compound; system; method; remark; result
gaseous RuOF4; name: tetrafluorooxoruthenium; ωB97M-V//ωB97X-D3(BJ); -; energy change on structural relaxation of the cation after vertical ionization -0.21 eV
gaseous Ru(CO)4(PH3); name: tetracarbonyl(phosphine)ruthenium; ωB97M-V//ωB97X-D3(BJ); -; energy change on structural relaxation of the cation after vertical ionization -0.97 eV
gaseous HfCl3Br; name: bromotrichlorohafnium; ωB97M-V//ωB97X-D3(BJ); -; "energy change on structural relaxation of the cation after vertical ionization -0.50 eV; change in anion energy upon geometry optimization from the neutral structure -0.60 eV"
gaseous HfCp(OMe); name: (cyclopentadienyl)(methoxo)hafnium; ωB97M-V//ωB97X-D3(BJ); spin-contaminated; "energy change on structural relaxation of the cation after vertical ionization -0.33 eV; change in anion energy upon geometry optimization from the neutral structure -0.02 eV"
gaseous GeS; name: germanium monosulfide; ωB97M-V//ωB97X-D3(BJ); -; "energy change on structural relaxation of the cation after vertical ionization -0.28 eV; change in anion energy upon geometry optimization from the neutral structure -0.13 eV"
gaseous Ru(CO)3(PMe3); name: tricarbonyl(trimethylphosphine)ruthenium; ωB97M-V//ωB97X-D3(BJ); -; "energy change on structural relaxation of the cation after vertical ionization -1.04 eV; change in anion energy upon geometry optimization from the neutral structure -0.42 eV"
gaseous Rh(MeCp)(C2H4)2; name: bis(ethylene)(methylcyclopentadienyl)rhodium; ωB97M-V//ωB97X-D3(BJ); -; energy change on structural relaxation of the cation after vertical ionization -0.61 eV
gaseous Mo(CO)(PH3); name: carbonyl(phosphine)molybdenum; ωB97M-V//ωB97X-D3(BJ); "a ground state's spin is unsure; the neutral has a lower form"; energy change on structural relaxation of the cation after vertical ionization -0.77 eV
gaseous AlH2(nBu); name: butyldihydridoaluminium; ωB97M-V//ωB97X-D3(BJ); -; energy change on structural relaxation of the cation after vertical ionization -0.92 eV
gaseous Si(SiCl3)Cl; name: chloro(trichlorosilyl)silicon; ωB97M-V//ωB97X-D3(BJ); -; "energy change on structural relaxation of the cation after vertical ionization -0.47 eV; change in anion energy upon geometry optimization from the neutral structure -0.40 eV"
gaseous LuF; name: lutetium monofluoride; ωB97M-V//ωB97X-D3(BJ); -; energy change on structural relaxation of the cation after vertical ionization -0.04 eV
gaseous Co(C2Me2)(CO)(NO); name: (2-butyne)(carbonyl)(nitrosyl)cobalt; ωB97M-V//ωB97X-D3(BJ); spin-contaminated; "energy change on structural relaxation of the cation after vertical ionization -0.38 eV; change in anion energy upon geometry optimization from the neutral structure -0.21 eV"
gaseous V(SH); name: (sulfanyl)vanadium; ωB97M-V//ωB97X-D3(BJ); -; energy change on structural relaxation of the cation after vertical ionization -0.04 eV
gaseous AsOBr3; name: tribromooxoarsenic; ωB97M-V//ωB97X-D3(BJ); -; "energy change on structural relaxation of the cation after vertical ionization -0.67 eV; change in anion energy upon geometry optimization from the neutral structure -1.07 eV"
gaseous IrCp(C4H6); name: (butadiene)(cyclopentadienyl)iridium; ωB97M-V//ωB97X-D3(BJ); -; energy change on structural relaxation of the cation after vertical ionization -0.48 eV
gaseous PbOF2; name: difluorooxolead; ωB97M-V//ωB97X-D3(BJ); -; "energy change on structural relaxation of the cation after vertical ionization -0.30 eV; change in anion energy upon geometry optimization from the neutral structure -1.59 eV"